Calculated properties

| compound | case | method | remark | TS energy (relative to the isolated molecule and bare glass) [eV] |
|---|---|---|---|---|
| hydrogenated a-SiCN containing 21 atom % H (Si₄₆N₃₂C₂₆H₂₈ supercell) | reaction Si-H + HBr → Si-Br + H2 of one molecule with one Si-H bond, lowest obtained in a survey of bonds of the same type | rev-vdW-DF2 on r²SCAN+rVV10 geometries | barely checked against measurements; the glass is a bond-switching model; this glass's gap and easiest reactions may be those of defects; probably about 0.2 eV too low, to judge by coupled cluster on molecules; the molecule may have easier ways to react | -0.10 |